Simulation summary

We ran HSE06-D3(BJ)//r2SCAN+rVV10 on MoCl5 adsorbed on a full inhibitor layer of (3-aminopropyl)triethoxysilane (bound by APTES + H* → SiC7H18NO2* + C2H6O; 1.4 per nm²), less one molecule per cell, on amorphous SiO2 with 4.1 OH per nm² (1.45 nm² cell) (remark: not checked against measurements; one patch of a glass that a learned potential made; the slab has a lower form) and found that its molecular ΔE<sub>ads</sub> (negative for binding) is -1.51 eV.

When TiCl4 adsorbed on a full inhibitor layer of bis(dimethylamino)dimethylsilane (bound by SiMe2(NMe2)2 → SiC6H17N2* + ½ H2; 1.9 per nm²) on bare Ru(0001) (1.57 nm² cell) is calculated with r2SCAN+rVV10 (remark: not checked against measurements; it binds more strongly between the inhibitors; the adsorbed precursor is ionized, so this holds only at about one per cell), the molecular ΔE<sub>ads</sub> (negative for binding) is -1.00 eV.

When Mo(CO)6 adsorbed on a full inhibitor layer of butanal (bound by butanal → C4H7O* + ½ H2; 4.0 per nm²), less one molecule per cell, on bare W(110) surface (surface cell area 1.48 nm²) is calculated with r2SCAN+rVV10 (remark: not checked against measurements), the molecular ΔE<sub>ads</sub> (negative for binding) is -0.83 eV.

We ran rev-vdW-DF2//r2SCAN+rVV10 on tetrakis(dimethylamido)hafnium adsorbed on a full inhibitor layer of 1,2,4-triazole (bound by triazole + NH2* → C2H2N3* + NH3; 3.4 per nm²) on a-Si<sub>3</sub>N<sub>4</sub> with 4.3 NH<sub>2</sub>/nm² and 4.3 NH/nm² (surface cell area 1.16 nm²) (remark: not checked against measurements; one patch of a glass that a learned potential made; the slab has a lower form) and found that its molecular ΔE<sub>ads</sub> (negative for binding) is -1.01 eV.

We ran rev-vdW-DF2//r2SCAN+rVV10 on H2O adsorbed on a full inhibitor layer of aniline (bound by aniline + OH* → C6H6N* + H2O; 4.5 per nm²) on amorphous Al<sub>2</sub>O<sub>3</sub> with 7.2×10¹⁴ OH/cm² (surface cell area 1.11 nm²) (remark: r2SCAN+rVV10 missed its lab check on layers' densities and losses; one patch of a glass that a learned potential made; the slab has a lower form) and found that its molecular ΔE<sub>ads</sub> (negative for binding) is -0.86 eV.